* silicon, (Ge_Si–C_i) defect complex, charge -1, spin 1/2, about Cs symmetry, nucleus: Si with 1 C at 1.76 Å and 2 Si at 2.28 Å, with the most spin: r2SCAN on HSE06 geometries (remark: the isotropic part lacks core polarization) ²⁹Si isotropic hyperfine coupling constant -152 MHz, anisotropic HF interaction constant b for ²⁹Si (defined by A∥ = a + 2b) -42.0 MHz
* 3C-SiC (F-43m), B on C's site, 3C polytype, charge 0, spin 1/2, about C1 symmetry, nucleus: Si with 3 C at 1.88 to 1.91 Å and 1 B at 1.93 Å, 1.93 Å from the atom with the most spin: DD-PBE0 on HSE06 geometries (remark: the isotropic part lacks core polarization) ²⁹Si isotropic hyperfine coupling constant 11.1 MHz, anisotropic HF interaction constant b for ²⁹Si (defined by A∥ = a + 2b) -2.99 MHz
* beta-silicon nitride, Au_Si defect, charge -2, spin 1/2, about C1 symmetry, nucleus: Si with 4 N at 1.67 to 1.75 Å, 3.14 Å from the atom with the most spin: hybrid DFT (HSE06) (remark: the isotropic part lacks core polarization) ²⁹Si isotropic hyperfine coupling constant 3.21 MHz, anisotropic HF interaction constant b for ²⁹Si (defined by A∥ = a + 2b) -2.14 MHz
* zinc blende Si0.5Ge0.5, V_Si defect, an ordered alloy, charge +1, spin 1/2, about C3v symmetry, nucleus: Si with 4 Ge at 2.40 to 2.41 Å, 9.82 Å from the atom with the most spin, mean of 3 alike: DD-PBE0 on HSE06 geometries (remark: sensitive to the k-mesh; rough, as it's sensitive to the k-mesh; the isotropic part lacks core polarization) ²⁹Si isotropic hyperfine coupling constant -1.70 MHz, anisotropic HF interaction constant b for ²⁹Si (defined by A∥ = a + 2b) -0.94 MHz
* quartz (silica) (P3_221, trigonal), Au_Si defect, charge +1, spin 1, about C1 symmetry, nucleus: Si with 4 O at 1.60 to 1.67 Å, 3.2 Å from the atom with the most spin, mean of 2 alike: r2SCAN on HSE06 geometries (remark: the isotropic part lacks core polarization) ²⁹Si isotropic hyperfine coupling constant 7.17 MHz, anisotropic HF interaction constant b for ²⁹Si (defined by A∥ = a + 2b) -0.21 MHz